Computed values

germanium(II) selenide, two-dimensional structure by HSE06 hybrid DFT => calculated band-gap energy 1.3 eV
hexagonal Ti6GaAs in P-6m2, -2% biaxial strain in the (0001) plane by SevenNet-l3i5 (machine-learned potential) => energy relative to the unstrained structure 7.648 meV atom⁻¹, mean in-plane stress (negative in compression) -4.141 GPa
tetragonal La2PbS4 in I-42d, -0.8% biaxial strain in the (110) plane by DFT (PBEsol) => electron effective mass 0.47 m_0
tetragonal KLaHf2O6 in P4/mmm by SevenNet-l3i5 (machine-learned potential) => G_VRH 88.26 GPa, VRH Young's modulus 224.8 GPa, C11 309.3 GPa, C12 72.28 GPa, C13 97.57 GPa, C33 341.7 GPa
orthorhombic Mg2TlGaI8 in Cmmm by SevenNet-0 (machine-learned potential) (remark: doubtful: it relaxed to a cell whose proportions differ from the given one's by over 8%) => ΔE_f -0.8 eV atom⁻¹
cubic LaOs4As12 in Im-3 by PET-MAD-S 1.6 (machine-learned potential) => ΔE_f -0.4 eV atom⁻¹
trigonal TaMoS3Se in P3m1, +2% uniaxial strain along [1-100], other dimensions held by rev-vdW-DF2 => average DOS within approximately ±0.2 eV of the Fermi level 0.427 states/eV per atom, energy relative to the unstrained structure 4.178 meV atom⁻¹, σ_uniaxial (tensile > 0) 3.624 GPa
hexagonal niobium monophosphide in P63/mmc by PET-OMAD-S (machine-learned potential) => Debye temperature from elastic constants 526.1 K
SnSi3 in P-4m2 by GFN1-xTB (tight binding) => C44 38.25 GPa, Voigt-Reuss-Hill Poisson ratio ν_VRH 0.322, empirically estimated Vickers hardness 4.908 GPa, polycrystalline longitudinal elastic wave velocity v_l 5.949 km s⁻¹, isotropic aggregate V_S 3.050 km s⁻¹, Debye temperature from elastic constants 352.0 K
orthorhombic PdAuSn8 in C222, +0.8% uniaxial strain along [010] by vdW-DF-C09 (remark: doubtful) => average DOS within approximately ±0.2 eV of the Fermi level 0.421 states/eV per atom
trigonal Cd3Hg3SSe5 in P3m1 by PET-OMAD-S (machine-learned potential) => ΔE_f -0.4 eV atom⁻¹
orthorhombic Ca3AsSb in Pmm2, +1% biaxial strain in the (001) plane by LAK => calculated band-gap energy 1.2 eV
trigonal MnCo2 in P-3m1, -1% uniaxial strain along [1-100] by PET-OMat-S (machine-learned potential) => volume per atom 10 Å3/atom
B19 WIr, +1.12% shear strain between [001] and [010] by PET-OMAD-S (machine-learned potential) => energy relative to the unstrained structure 0.833 meV atom⁻¹, shearing stress (τ) 1.559 GPa
Pt3Hg in Pm-3m, +1.6% biaxial strain in the (111) plane by r2SCAN meta-GGA (remark: without LO-TO splitting) => highest optical phonon frequency at Γ 170 cm^-1
trigonal PbSiCl6 in P312 by PBEsol+SOC (remark: doubtful: it includes the strain energy of another functional's geometry) => ΔE_f -1.1 eV atom⁻¹
rhombohedral ordered NaTa0.5Nb0.5O3 in R-3 by SevenNet-0 (machine-learned potential) (remark: without LO-TO splitting) => highest optical phonon frequency at Γ 899 cm^-1
hexagonal stannous telluride in P63/mmc by PW91 (remark: doubtful: it includes the strain energy of another functional's geometry) => ΔE_f -0.2 eV atom⁻¹ [expt.: SnTe (Fm-3m): formation enthalpy = -60.67 kJ/mol]
tetragonal PtInSn in P4/mmm by PET-OMat-S (machine-learned potential) => ΔE_f -0.5 eV atom⁻¹
hexagonal zirconium monosilicide in P63/mmc, +0.8% biaxial strain in the (0001) plane by DFT-LDA (remark: doubtful: the k-mesh, or the interpolation on it, may be too coarse) => average DOS within approximately ±0.2 eV of the Fermi level 0.348 states/eV per atom, average Fermi velocity 4.067 10⁵ m/s
cubic BaPb3 in Pm-3m by DFT-LDA (remark: doubtful) => average DOS within approximately ±0.2 eV of the Fermi level 0.291 states/eV per atom, average Fermi velocity 4.753 10⁵ m/s
CdHgS2 in P3m1, +1.5% biaxial strain in the (0001) plane, other dimensions held by PBE0@PBE => calculated E_g^dir 1.802 eV
triclinic GaSiGe2 in P-1 by PBE+D3(BJ) (remark: doubtful: it includes the strain energy of another functional's geometry) => relative energy E_rel (reference: P2 ordering) -8.169 meV atom⁻¹
cubic trisilver phosphate by MACE-MPA-0 (machine-learned potential) => ΔE_f -1.2 eV atom⁻¹ [expt.: formation enthalpy = -988.31 kJ/mol]
orthorhombic CuGaSTe in I212121 by DFT (PBE) (remark: doubtful: the gap is so narrow that the bands may be inverted) => electron effective mass 0.04 m_0
trigonal Cd6S2Se3Te in P31m by MACE-MPA-0 (machine-learned potential) => bulk modulus 42 GPa
rhombohedral InAlO3 in R32 by DFT (PBEsol) => calculated E_g^dir 2.515 eV
orthorhombic TaSbO5 in Pmmm by revTPSS => electron effective mass 0.40 m_0
trigonal SnPtSe4 in P-3m1 by PBE+D3(BJ) => ΔE_f -0.4 eV atom⁻¹
monoclinic Ga5InN6 in P2/m by PET-MAD-S 1.6 (machine-learned potential) => volume per atom 10 Å3/atom
monoclinic Sn2SiGe3 in Cm, +1.5% uniaxial strain along [010], other dimensions held by r2SCAN meta-GGA => mean nearest-neighbour distance 2.513 Å, minimum first-shell distance around Ge 2.393 Å, longest Ge–X distance (X = first-shell neighbor) 2.701 Å
monoclinic Al2TaCo3 in Cm by DFT-LDA (remark: doubtful: it includes the strain energy of another functional's geometry) => ΔE_f -0.3 eV atom⁻¹